DFT results

Q: What does LAK on r2SCAN geometries give for an O atom (bonded to 1 In, 1 Ga and 1 Zn; 2.35 Å from the defect) at interstitial H (charge +1; as a hydroxyl; nearest metals Zn at 2.4 Å, In at 2.6 Å, In at 2.9 Å, In at 3.1 Å and Ga at 3.2 Å) in low-density a-InGaZnO4 model with ρ = 5.24 g·cm⁻³ (remark: such values missed their lab check; a learned potential made the glass)?
A: The ¹⁷O quadrupolar coupling constant C_Q is 3.97 MHz.